DFT results

Compound  Space group  Method  Refractive index for 589 nm light polarised at an angle of 16° to the a-axis  n (λ = 589 nm, E at 31° to c)  n (λ = 589 nm, E at 54° to b)
AgCsTeF₆  No. 1  r2SCAN shifted to the HSE06 gap  1.54  1.61  1.61